rock-salt PbTe (Fm-3m), +2% biaxial strain in the (001) plane, other dimensions held / GGA-PBEsol / average nearest-neighbor distance ⟨dNN⟩: 3.222 Å / distance from tellurium to the closest atom in its first coordination shell: 3.222 Å / longest Te–neighbour distance in the first coordination sphere: 3.286 Å
InAl2BP4 (R3m), on the lattice of InAl2BAs4 / DFT-LDA / average nearest-neighbor distance ⟨dNN⟩: 2.301 Å / average distance from the P site to its first coordination shell: 2.381 Å
C4A3 (Ca4Al6O13) (No. 217), (001) in-plane biaxial strain of -3%, no out-of-plane cell relaxation / GGA-PBE / average nearest-neighbor distance ⟨dNN⟩: 1.854 Å / distance from aluminum to the closest atom in its first coordination shell: 1.749 Å / longest Al–neighbour distance in the first coordination sphere: 1.751 Å
Fe2OTe, two-dimensional (2D) nanosheet / GGA-PBEsol (remark: doubtful: the cells may differ in a second way, such as a distortion that only some of them made, so their differences needn't come from the stated change) / average nearest-neighbor distance ⟨dNN⟩: 2.092 Å / distance between the outermost atomic planes: 4.357 Å / a-axis length: 3.836 Å / unit-cell parameter b: 5.946 Å / average nearest-neighbor distance at the 4-coordinate O site: 1.944 Å
39R-carborundum (No. 160), (11-20) in-plane biaxial strain of +3%, no out-of-plane cell relaxation / GGA-PBEsol / average nearest-neighbor distance ⟨dNN⟩: 1.912 Å / distance from carbon to the closest atom in its first coordination shell: 1.911 Å / longest C–neighbour distance in the first coordination sphere: 1.945 Å
Zr3N (R-3c), -2.25% biaxial strain in the (0001) plane, other dimensions held / GGA-PBEsol / average nearest-neighbor distance ⟨dNN⟩: 2.219 Å / distance from nitrogen to the closest atom in its first coordination shell: 2.219 Å / longest N–neighbour distance in the first coordination sphere: 2.219 Å
NbO6Sr2Ti (No. 123), (001) in-plane biaxial strain of +2.25%, no out-of-plane cell relaxation / GGA-PBE / average nearest-neighbor distance ⟨dNN⟩: 2.174 Å / distance from titanium to the closest atom in its first coordination shell: 1.996 Å / longest Ti–neighbour distance in the first coordination sphere: 2.049 Å
Al2S2Se, sheet / GGA-PBE / average nearest-neighbor distance ⟨dNN⟩: 2.283 Å / distance between the outermost atomic planes: 6.438 Å / a-axis length: 3.687 Å / average nearest-neighbor distance at the 4-coordinate Al site: 2.317 Å
GeH3Zr (No. 63), in the ZrPbH3 lattice / GGA-PBE / average nearest-neighbor distance ⟨dNN⟩: 1.980 Å / average nearest-neighbor distance at the 2-coordinate Ge site: 1.955 Å
GaAl3O6 (R3), +4.5% shear strain between [1-100] and [11-20] / GGA-PBE / average nearest-neighbor distance ⟨dNN⟩: 1.875 Å / distance from gallium to the closest atom in its first coordination shell: 1.911 Å / longest Ga–neighbour distance in the first coordination sphere: 2.142 Å
F4MnNi (No. 65), (001) in-plane biaxial strain of +2%, no out-of-plane cell relaxation / GGA-PBEsol / average nearest-neighbor distance ⟨dNN⟩: 2.051 Å / distance from nickel to the closest atom in its first coordination shell: 2.039 Å / longest Ni–neighbour distance in the first coordination sphere: 2.046 Å
Al2CdGeO6 (No. 146), in the CdTi2GeO6 lattice / GGA-PBE / average nearest-neighbor distance ⟨dNN⟩: 1.981 Å / average distance from the Al site to its first coordination shell: 1.972 Å